DFT results

| crystal | symmetry | case | method | remark | density of states at the Fermi level [states/(eV atom)] |
|---|---|---|---|---|---|
| osmium | P63/mmc, #194 | isolated 1.1 nm thick (11-20) slab, number of atomic layers N = 8 | RPBE on rescaled r2SCAN geometries | the relaxation wasn't fully converged; functionals differ widely on its moments | 1.20 |